[r2SCAN] 2H-MoS2 in P63/mmc, Re on Mo's site next to Se on S's site, 2H polytype, at the measured lattice, charge -1: Bader charge of S (one atom 3.4 Å from the defect's centre) = -0.57 e, Bader charge of Mo (one atom 3.5 Å from the defect's centre) = 1.24 e, Bader charge of S (one atom 3.6 Å from the defect's centre) = -0.64 e, Bader charge of Mo (one atom 3.9 Å from the defect's centre) = 1.23 e, Bader charge of Mo (one atom 4.0 Å from the defect's centre) = 1.27 e, Bader charge of S (one atom 4.1 Å from the defect's centre) = -0.64 e
[r2SCAN] Cu in Fm-3m, #225, (111) cleavage through a layer of substitutional S on Cu sites, S coverage 9.04 atoms nm⁻² or 1 per 2 primitive 1×1 cells, no net cell charge, cleavage through a 2.06 Å interlayer gap, S on the relaxed free surface after separation: Bader charge of S = -0.47 e, shortest S-Cu distance = 2.264 Å, height of S above the outermost host atom = 0.63 Å
[r2SCAN] tungstenite (WS2) in P63/mmc, #194, vacancy-vacancy pair (V_{W}–V_{S}), 2H structure, lattice parameters fixed at measured values, net charge -2 (remark: the ground state's spin is unsure): Bader charge of S (one atom 1.9 Å from the defect's centre) = -0.63 e, Bader charge of S (mean over 2 atoms 2.5 Å from the defect's centre) = -0.67 e, Bader charge of W (mean over 2 atoms 2.5 Å from the defect's centre) = 1.24 e, Bader charge of S (mean over 2 atoms 3.3 Å from the defect's centre) = -0.73 e, Bader charge of W (mean over 2 atoms 3.4 Å from the defect's centre) = 1.41 e, Bader charge of S (mean over 2 atoms 3.5 Å from the defect's centre) = -0.64 e
[r2SCAN on r2SCAN+rVV10 geometries] bare (111)-oriented nickel surface, S atom (in C2H5S; bonded to C, and to 3 Ni of the surface) of reacted EtSH (split into C2H5S (on Ni) and H (on Ni)), adsorbed at an areal density of 1.20/nm² (remark: other products may be lower): Bader charge of S (ground state) = -0.37 e, Bader charge of S (with the core hole, counting its charge) = -0.37 e, adsorbate's gain of Bader electrons with the core hole (which overstates the charge transfer) = 0.86